Ba4Ga4SnSe12 (space group P-421c, #114) by r2SCAN+rVV10 -> magnetic moment 0.00 Bohr magnetons per atom
Ba3SrO4 (space group Pm-3m, #221) by G0W0@r2SCAN -> theoretical direct–fundamental quasiparticle gap difference (G₀W₀, electron–hole interaction neglected) 0.00 eV
Fe3CoB4(012) surface (space group Pm, #6) by r2SCAN meta-GGA -> surface energy σ 2.13 J m-2
Zr8O2N3 (space group C2/m) by RPBE -> Ead of H using RPBE -1.19 eV
MoGa2(001) surface (space group Fddd, #70) by r2SCAN meta-GGA -> work function 4.27 eV
Zr2TiC3 (space group P-3m1, #164), Sn in dilute solid solution by r2SCAN meta-GGA -> Sn solution enthalpy 3.68 eV, solution energy of Sn referenced to its chemical potential at saturation 3.68 eV, ΔV per Sn atom 6.5 Å³
yttrium zirconate pyrochlore by r2SCAN+rVV10 -> cell volume per atom 13.0 Å3/atom
TmCuMo2O8 (space group P2/c, #13) by r2SCAN meta-GGA (remark: 4f moments left out) -> magnetic moment 0.00 Bohr magnetons per atom
ScZr3C3O(102) surface (space group Amm2, #38) by PET-MAD -> MLIP molecular adsorption energy of H2 (MLIP-relaxed structures) -0.18 eV
TlNbB2O6 (space group Pna21, #33) by r2SCAN meta-GGA -> mass density 5.03 g/cm³, ΔE vs. competing phases -4 meV/atom, crystal binding energy relative to isolated atoms 6.27 eV atom⁻¹
Zn3BeO4 (space group I-42m, #121) by HSE06 hybrid DFT -> theoretical direct gap Eg^dir 3.41 eV
Rh3Te8(02-21) surface (space group R-3, #148) by r2SCAN+rVV10 -> surface energy σ 0.79 J m-2